Calculated properties

[HISS] an O vacancy with added N near the interface of amorphous SiO2 on amorphous InGaZnO4 (model 2), 2.3 Å into the amorphous InGaZnO4 from interface 1 (remark: one site in one model; a metastable level in HSE06; the glass itself may hold the carrier; the same calculation in HSE06 missed its lab check): (0/-1) charge transition level above the VBM of amorphous InGaZnO4 = 2.57 eV
[HISS] oxygen interstitial near the heterointerface of an amorphous Al2O3 film on amorphous InGaZnO4, 5.3 Å into the amorphous InGaZnO4 from interface 2, bonded to 1 Ga + 1 O + 1 Zn at charge +2, bonded to 1 Ga + 2 In at charge -2 (remark: one site in one model; a metastable level in HSE06; the glass itself may hold the carrier; the same calculation in HSE06 missed its lab check): (0/-1) charge transition level above the VBM of amorphous InGaZnO4 = 2.81 eV